{"formula": "non-crystalline In–Ga–Zn oxide with [In]:[Ga]:[Zn] = 3:2:1", "case": "In atom (bonded to 6 O; to 5 O without the defect; 2.86 Å from the defect) at interstitial H (charge +1; as a hydroxyl; nearest metals Ga at 2.4 Å, Ga at 2.6 Å, Ga at 2.6 Å, In at 2.6 Å and In at 2.9 Å)", "xc": "LAK on r²SCAN geometries", "remark": "such values missed their lab check, which had only other elements; a learned potential made the glass", "C_Q (e²qQ/h) of ¹¹⁵In [MHz]": 190}
{"formula": "bare Si(001)-2×1", "case": "band of the antisymmetric Ge-Si stretch of Si bonded to two Cl and two Ge (mixed with the skeletal bend at Si bonded to two Cl and two Ge; one mode per cell) at the reacting site after the step SiCl2(g) → SiCl2* (at neighbouring atoms of two dimers in one row (bare Ge and bare Ge)), A_cell = 2.4 nm²", "xc": "GGA-PBEsol", "remark": "not checked against measurements; the product may have lower forms; rough, from few k-points", "per-cell infrared absorption intensity summed over x and y in the surface plane [km/mol]": 31}
{"formula": "pristine Cu2O(111)", "case": "surface Cu atom (bonded to O, and to Cl of the adsorbate; 0.6 Å below the adsorbate-free surface's top heavy atom) beside reacted Si2Cl6 (split into Cl4Si2 (on Cu and O) and 2 × Cl (on Cu)), coverage 0.81 × 10¹⁴ cm⁻²", "xc": "HSE06 ΔSCF on r²SCAN+rVV10 geometries", "remark": "its lab check passed, but had no case like this; another termination may be more stable; the surface is metastable, as it has a lower form; other products may be lower; less sure for a transition metal in a compound", "Cu 2p3/2 CLS relative to the substrate component [eV]": -0.01}
{"formula": "a-GaZnO (Ga:Zn = 2:1)", "case": "O atom (bonded to 2 Ga and 1 Zn; 3.83 Å from the defect) at interstitial H (charge +1; as a hydroxyl; nearest metals Zn at 2.4 Å, Zn at 2.5 Å, Ga at 2.6 Å, Zn at 2.7 Å and Ga at 3.0 Å)", "xc": "HSE06 on r²SCAN geometries", "remark": "such values missed their lab check; a learned potential made the glass; includes a lasting rearrangement of the glass", "¹⁷O quadrupole coupling constant (C_Q) [MHz]": 5.11}
{"formula": "intermediate that forms as H2SO4 cleaves the Ga–O bond of an aqueous Ga(OH)2(H2O)-OGa(OH)2(H2O) cluster representing Ga2O3", "case": "3 further explicit waters, etchant at 1 mol/L, its parts already together, a path on which the metal first binds the new group; at this point: with the bond whole and a new group other than water on the metal", "xc": "ωB97M-V/SMD//B3LYP-D4", "Wiberg bond order between the central Ga and the leaving O": 0.43}
{"formula": "polar orthorhombic (Pca21) HfO2 with C on 1.56% of the anion sites and compensating vacancies on 1.56% of the O sites", "case": "stress-free, Hf32CO62 cell", "xc": "r²SCAN+rVV10", "average QTAIM atomic charge of Hf [e]": 2.71, "average QTAIM atomic charge of O [e]": -1.37, "average QTAIM atomic charge of C [e]": -2.04}
{"formula": "gaseous GeMe2F", "case": "name: fluorodimethylgermanium", "xc": "binary-encounter-Bethe (BEB) theory on G0W0 levels//ωB97X-D3(BJ)", "remark": "not checked against measurements", "Maxwellian EII rate coefficient at kT_e = 2 eV [m³/s]": 2.9e-16, "Maxwellian EII rate coefficient at kT_e = 3 eV [m³/s]": 2.1e-15, "Maxwellian EII rate coefficient at kT_e = 5 eV [m³/s]": 1.4e-14, "Maxwellian EII rate coefficient at kT_e = 10 eV [m³/s]": 7.2e-14}
{"formula": "free-standing (100) slab of polar orthorhombic (Pca21) ZrO2 with 6 cation layers", "case": "polar axis: c, supercell: 1×2 (51 Å²), surfaces: bare, defects per supercell: 1 Ba_Zr + 1 V_O, dopant position: second cation layer", "xc": "PBEsol on r²SCAN+rVV10 geometries", "remark": "the same calculation in r2SCAN+rVV10 missed its lab check; includes a lasting rearrangement of the host", "ΔE_seg(Ba) relative to the central layer, negative favors segregation [eV per Ba]": -0.778}
{"formula": "zinc-blende GeSi", "sg": "F-43m, #216", "case": "Ir_Si defect, ordered model, q = +1, n_def = 1×10²⁰ cm⁻³, without phonon-carrier scattering", "xc": "PBEsol (partly with r²SCAN force constants) + T-matrix and Boltzmann transport", "remark": "the same calculation in r2SCAN missed its lab check on dopants that give free carriers; from a small supercell, whose images affect the defect strongly; the real, disordered material conducts heat much less well", "average inverse phonon lifetime due to defects at 0.5 THz [ns⁻¹]": 0.084, "average inverse phonon lifetime due to defects at 1 THz [ns⁻¹]": 2.1, "average inverse phonon lifetime due to defects at 1.5 THz [ns⁻¹]": 44, "average inverse phonon lifetime due to defects at 2 THz [ns⁻¹]": 150, "average inverse phonon lifetime due to defects at 3 THz [ns⁻¹]": 56, "average inverse phonon lifetime due to defects at 4 THz [ns⁻¹]": 66}
{"formula": "H-terminated Ge(100)-(2×1) (one H per dimer atom)", "case": "etch step (*Ge)2(*GeH)Ge(OH) + HF(g) → (*Ge)2GeF(OH) + *GeH2 (HF breaking the Ge-Ge dimer bond), 1.28 nm² slab model", "xc": "transition-state theory on r²SCAN+rVV10", "remark": "this method missed its lab check on barriers", "common logarithm of the rate in s⁻¹ per empty site for crossing the barrier from the gas at 1 Torr and 250 °C": -5.3, "common logarithm of the rate in s⁻¹ per empty site for crossing the barrier from the gas at 1 Torr and 600 °C": -1.9, "log base 10 of the per-second reaction rate constant of the adsorbed species at 25 °C": -12.0, "log base 10 of the per-second reaction rate constant of the adsorbed species at 250 °C": -1.3, "log base 10 of the per-second reaction rate constant of the adsorbed species at 600 °C": 4.4}
{"formula": "hexagonal wurtzite-phase CdSe, space group P6₃mc (No. 186), with Br on 6.25% of the Se sites (1.1×10^21 cm^-3)", "case": "ordered doping with neutral centers, lattice parameters constrained to undoped r2SCAN+rVV10 values, excluding spin-orbit coupling", "xc": "HSE06 on r²SCAN geometries", "remark": "this method missed its lab check", "theoretical ΔEg on doping (host-like band edges) [eV]": -0.136}
{"formula": "aqueous-phase hydrolysis of the Si-O linkage by H3O⁺ in the Si(CH3)2(OH)-OH cluster representing a low-κ organosilicate dielectric", "case": "microsolvated by 3 extra waters, 1 mol/L etchant, associative route", "xc": "PBE0-D3(BJ)/SMD//B3LYP-D4", "remark": "this method missed its lab check; the change with temperature is unreliable; probably too high, as the hydronium must stay beside the bond", "log10 of the reaction rate per bond in 1/s from the Eyring equation at 80 °C with 1 M etchant": -0.3, "log10 of the reaction rate per bond in 1/s from the Eyring equation at 160 °C with 1 M etchant": 0.3}